First-principles data

r2SCAN meta-GGA gives tetragonal strontium ruthenium oxide Sr₃Ru₂O₇ [I4/mmm] (strained +5.4% in shear between [110] and [001]) an electronic DOS in a window of about ±0.4 eV centered on the Fermi energy of 0.257 states/eV per atom, a spin polarization near EF of -82.43 %, a highest spin moment of any atom of 1.250 Bohr magnetons, a strain energy per atom of 8.024 meV atom⁻¹ and a tangential stress of 3.626 GPa.
DFT (PBEsol) predicts that tetragonal KV₂S₂O [P4/mmm] (+1.6% biaxial strain parallel to (001), zero out-of-plane strain) has an electronic DOS in a window of about ±0.4 eV centered on the Fermi energy of 0.370 states/eV per atom, a highest spin moment of any atom of 1.384 Bohr magnetons, a strain energy per atom of 7.618 meV atom⁻¹ and a mean in-plane normal stress in the tension-positive convention of 4.258 GPa.
PBEsol+SOC predicts that tetragonal Ru₂Ir₉Co intermetallic [P4/mmm] has an electronic DOS in a window of about ±0.4 eV centered on the Fermi energy of 1.005 states/eV per atom and a magnitude of the largest atomic orbital magnetic moment of 0.023 Bohr magnetons.
DFT (PBEsol) gives U3ReO12 [Im-3m] (+0.75% biaxial strain in the (110) plane) (remark: doubtful) an electronic DOS in a window of about ±0.4 eV centered on the Fermi energy of 0.917 states/eV per atom and a spin polarization near EF of 13.96 %.
LAK gives hexagonal ordered SrNi₂Mg₁.₅Zn₁.₅ [P6/mmm] an electronic DOS in a window of about ±0.4 eV centered on the Fermi energy of 0.493 states/eV per atom.
r2SCAN meta-GGA predicts that monoclinic Ru₂PdNiSiGe₃ [Pm] has an electronic DOS in a window of about ±0.4 eV centered on the Fermi energy of 0.334 states/eV per atom.
DFT (PBEsol) predicts that orthorhombic Ti₅NbIr₆ intermetallic [Immm] has an electronic DOS in a window of about ±0.4 eV centered on the Fermi energy of 0.613 states/eV per atom, a shear modulus (VRH average) of 102.8 GPa, an E_VRH of 271.9 GPa, a Poisson's ratio (Hill) of 0.322, a speed of sound (longitudinal, polycrystalline) of 5.298 km/s and a S-wave velocity of the polycrystalline material of 2.713 km/s.
SCAN+rVV10 gives Cr6FePt5 [Immm] (on the lattice of Cr6FeCo5) (remark: doubtful: a control may not isolate what it is meant to, or may not be quite as described) an electronic DOS in a window of about ±0.4 eV centered on the Fermi energy of 0.980 states/eV per atom, a spin polarization near EF of 25.41 % and a highest spin moment of any atom of 1.307 Bohr magnetons.